Q: What does BLYP give for Al₂Ag₃In₃ (P-6m2) (remark: doubtful: it relaxed to a cell whose proportions differ from the given one's by over 8%)?
A: The near-Fermi-level density of states (DOS, window half-width ≈ 0.2 eV) is 0.421 states/eV per atom.

Q: What does DFT-r2SCAN give for MgZn3F8 (Immm)?
A: The calculated VBM–CBM gap is 4.8 eV.

Q: What does PET-OMat-S (machine-learned potential) give for B27 TiSi (+1.2% biaxial strain parallel to (001))?
A: The V/N is 15 Å³ per atom.

Q: What does DFT-PBEsol give for Mg₂Zn₃Te₅ (Imm2)?
A: The V/N is 30 Å³ per atom.

Task: estimate the DFT-PBE result for TiPtAl₂ (Fm-3m) (ε_[110] = +0.5%, uniaxial).
Answer: V/N 15 Å³ per atom

Task: estimate the DFT-PBE result for rock-salt ZrN (remark: without LO-TO splitting).
Answer: top zone-centre optical mode 480 cm^-1

Q: What does GLLB-SC give for cubic K2SnBr6 (Fm-3m) (+1.6% biaxial strain in the (001) plane) (remark: doubtful)?
A: The direction-averaged hole mass m_h (harmonic mean) is 1.263 m0.

Q: What does vdW-DF-cx give for Cr₃GaO (Pm-3m)?
A: The lowest optical phonon frequency at Γ (imaginary shown as negative) is -78.01 cm^-1.

Task: estimate the DFT-PBEsol result for V₂RuCoSi₂ (R-3m) (-1% biaxial strain parallel to (0001)).
Answer: unit-cell parameter a 3.732 Å, lattice parameter c 21.08 Å, ρ 6.232 g/cm3, average nearest-neighbour interatomic distance 2.380 Å, minimum first-shell distance around Ru 2.427 Å and distance from ruthenium to the furthest atom in its first coordination sphere 2.566 Å

Q: What does RPBE give for Ni₄TiGeO₈ (F-43m) (remark: not the ground state)?
A: The max. atomic spin moment m_s is 1.532 μB.

Task: estimate the DFT-PBEsol result for HfZr3O8 (Amm2) (-3% biaxial strain in the (001) plane).
Answer: CBM effective mass 0.88 m0

Q: What does PET-OMAD-S (machine-learned potential) give for MgZn₃O₄ (I-42m) (+1.2% biaxial strain parallel to (001))?
A: The V/N is 12 Å³ per atom.

Task: estimate the DFT-PBEsol result for ZrTiN₂ (P4/mmm) (ε_[001] = -0.5%, uniaxial).
Answer: average lateral strain 0.076 %

Task: estimate the SevenNet-0 (machine-learned potential) result for Ga₃AlAs₂Bi₂ (Cm) (remark: without LO-TO splitting).
Answer: top zone-centre optical mode 313 cm^-1

Task: estimate the DFT-r2SCAN result for SnSi3Ge4 (P3m1).
Answer: calculated VBM–CBM gap 0.0 eV

Q: What does r2SCAN+rVV10 give for Mo4SSeTe6 (P3m1) (+0.8% biaxial strain in the (0001) plane)?
A: The unit-cell parameter a is 3.494 Å, the lattice parameter c is 27.55 Å, the ρ is 7.186 g/cm3, the average nearest-neighbour interatomic distance is 2.650 Å, the minimum first-shell distance around S is 2.470 Å and the distance from sulfur to the furthest atom in its first coordination sphere is 2.470 Å.

Task: estimate the SCAN result for H₂MnFeO₄ (Pmc2₁) (P = 4 GPa).
Answer: near-Fermi-level density of states (DOS, window half-width ≈ 0.4 eV) 0.210 states/eV per atom, DOS spin polarization near E_F -100 % and max. atomic spin moment m_s 3.983 μB

Experiment gives HfO2 (phase not stated) a smallest direct gap of 5.9 eV.
Task: estimate the GW (G0W0@PBE) result for rutile HfO₂.
Answer: calculated minimum direct energy gap 5.752 eV

Q: What does DFT (LDA) give for SnLa₂TiO₆ (R-3) (remark: doubtful)?
A: The direction-averaged hole mass m_h (harmonic mean) is 0.751 m0.

Task: estimate the DFT (LDA) result for Cs₃BrI₂ (P4/mmm) (+1.5% biaxial strain parallel to (001)).
Answer: lowest optical phonon frequency at Γ (imaginary shown as negative) 29.20 cm^-1

Q: What does DFT (LDA) give for MgSnO₃ (P4mm)?
A: The formation enthalpy is -2.1 eV atom⁻¹.

When unstrained GaP (F-43m) is measured, the smallest direct gap is 2.88 eV (0 K, optical absorption).
Task: estimate the GW (G0W0@PBE) result for zinc-blende GaP (F-43m) (-2% biaxial strain in the (001) plane).
Answer: calculated minimum direct energy gap 2.459 eV

Task: estimate the DFT-PBE result for TiCoGa5 (P4/mmm).
Answer: near-Fermi-level density of states (DOS, window half-width ≈ 0.2 eV) 0.421 states/eV per atom

Task: estimate the DFT-PBE result for a sheet of VS₂ (+1.5% uniaxial strain along the shortest lattice vector).
Answer: max. atomic spin moment m_s 0.943 μB, E(ε) − E(0) 1.797 meV/atom and σ_2D (uniaxial, tensile positive) 1.329 N/m